First-principles data

crystal & space group & case & functional & average volume per atom [A^3/atom] \\
\hline
GeRu$_{3}$Si$_{2}$Ta$_{3}$ & #189 & - & DFT-r2SCAN & 15 \\
tin beryllium sulfide SnBeS$_{2}$ & #166 & at 1.5 GPa & DFT-r2SCAN & 18 \\
intermetallic Ti$_{2}$Bi & #139 & at 6 GPa & PET-OMat-S (machine-learned potential) & 19 \\
PdPtSi2 & P4mm & -0.5% uniaxial strain along [100] & PET-OMat-S (machine-learned potential) & 15 \\